{"compound": "WMoAgAl5", "space_group": "P4/mmm", "method": "r2SCAN meta-GGA", "bulk modulus K [GPa]": 157}